Calculations on near-interface oxygen vacancy in a-SiO₂/a-InGaZnO₄, structural model 2 (distance to interface 1 = 1.7 Å, in a-SiO₂, Si coordination number 2) with HISS (remark: one site in one model; includes a wider rearrangement of the stack; not converged with the cell's size; the same calculation in HSE06 missed its lab check) yield an ε(+2/0) − E_VBM, a-InGaZnO₄ of 2.87 eV.